First-principles data

## cubic Al<sub>3</sub>Sc (Pm-3m), diffusion of interstitial hydrogen, excl. tunneling effects
r²SCAN+rVV10 + harmonic transition-state theory on rescaled r²SCAN geometries and vibrations results
remark: not checked against measurements
log10 of the diffusion coefficient in m²/s at 100 °C: -9.1
log10 of the diffusion coefficient in m²/s at 400 °C: -8.0
log10 of the diffusion coefficient in m²/s at 800 °C: -7.6
apparent activation energy of the diffusion coefficient at 400 °C: 0.17 eV
log₁₀ of the diffusivity prefactor in m²/s at 400 °C: -6.8

## the gas-phase ion-pair formation e⁻ + Ti(MeCp)Br3 → TiBr3⁻ + MeCp⁺ + e⁻
ωB97M-V//ωB97X-D3(BJ) results
remark: not checked against measurements; a ground state's spin is unsure
thermochemical reaction threshold ΔE(0 K): 8.59 eV

## wurtzite GaN (P63mc), Mn on Ga's site, charge 0, spin 2, about C3v symmetry, nucleus: Ga with 4 N at 1.95 to 1.96 Å, 3.17 Å from the atom with the most spin, mean of 3 alike
DD-PBE0 on HSE06 geometries results
⁶⁹Ga quadrupole coupling constant: 3.61 MHz
spin density integrated over the atom's Voronoi cell: 0.003 electrons

## Al(CH<sub>3</sub>)<sub>2</sub>ClF* → Al(CH<sub>3</sub>)<sub>2</sub>F* + Cl* on Al/Ir-terminated IrAl(110)
optB88-vdW//rev-vdW-DF2 results
remark: the same calculation in rev-vdW-DF2 missed its lab check; only an estimate, as no saddle converged
reaction barrier measured from the adsorbed reactant: 0.54 eV

## clean Ru(0001) surface, reaction Ta(NMe2)5 → C10H29N5Ta* + H* (by C-H scission; Ta(NMe2)5 = pentakis(dimethylamido)tantalum) at a full inhibitor layer of (dimethylamino)trimethylsilane (bound by SiMe3(NMe2) → SiC5H14N* + ½ H2; 1.9 per nm²), cell footprint 1.57 nm²
r²SCAN+rVV10 results
remark: an unconfirmed saddle; the inhibitors move aside, over an unknown barrier
length of the reacting C–H bond in the transition-state structure: 1.72 angstrom
length of the reacting H–Ru bond in the transition-state structure: 1.80 angstrom
length of the reacting C–Ru bond in the transition-state structure: 2.49 angstrom

## N_O-H complex near the a-HfO<sub>2</sub>/a-InGaZn<sub>4</sub>O<sub>7</sub> interface, 2.7 Å into the a-InGaZn<sub>4</sub>O<sub>7</sub> from interface 1
HISS results
remark: one site in one model; a metastable level in HSE06; the glass itself may hold the carrier; the passivant doesn't stay bonded at the defect; includes a wider rearrangement of the stack; its depth differs with its charge; the same calculation in HSE06 missed its lab check
ε(+4/+3) − E<sub>VBM</sub>, a-InGaZn<sub>4</sub>O<sub>7</sub>: 2.56 eV
ε(+3/+2) − E<sub>VBM</sub>, a-InGaZn<sub>4</sub>O<sub>7</sub>: 2.80 eV

## monoclinic Hf<sub>0.5</sub>Zr<sub>0.5</sub>O<sub>2</sub>, space group P21/c, doped with magnesium (3.12% of cation sites) and containing 1.56% compensating oxygen vacancies, -3% biaxial strain relative to the polar phase's (001) plane, lowest-energy orientation for this phase, one Zr<sub>16</sub>Hf<sub>15</sub>MgO<sub>63</sub> SQS cell
r²SCAN+rVV10 results
remark: not checked against measurements
direction-averaged clamped-strain static permittivity: 17.1
strain-clamped static relative permittivity normal to the film, longest cell axis out of plane and unique twofold axis in plane: 15.0
average ion-clamped dielectric constant ε<sub>∞</sub>: 4.71
minimum principal static dielectric constant (clamped, constant strain): 14.6
ε<sub>2</sub>^S (static, ε<sub>1</sub>^S ≤ ε<sub>2</sub>^S ≤ ε<sub>3</sub>^S, principal values): 17.8
maximum principal static dielectric constant, strain-clamped: 18.9

## amorphous WO3 with 4.1 OH per nm² (a model of tungsten's native oxide), reaction pyridine → C5H5N(H)* (in which the surface's O-H bond parts, with what it took from the surface in brackets), 1.46 nm² cell
rev-vdW-DF2//r²SCAN+rVV10 results
remark: not checked against measurements; one patch of a glass that a learned potential made
adsorbed-product state energy with respect to the isolated reactants: -1.32 eV